Computed values

Formula, Symmetry, Case, Functional, Remark, top zone-centre optical mode [cm⁻¹]
Y4HfZrN6, C2/m, -3.6% biaxial strain in the (001) plane, PET-MAD-S 1.6 (machine-learned potential), without LO-TO splitting, 582